Simulation summary

Crystal & Case & Method & Remark & Energy of the transition state less that on the clean surface, both relative to the gas [eV] \\
\hline
reaction Ru(PhEt)(chd)* → Ru(chd)* + PhEt* on Ru(10-15) precovered with 1.2 PhEt per nm² & 1.69 nm² cell, PhEt: ethylbenzene, chd: 1,3-cyclohexadiene & rev-vdW-DF2 & this method missed its lab check on clean surfaces' barriers; the saddle has no imaginary mode on a rigid slab; the clean surface's value is doubtful & 0.63 \\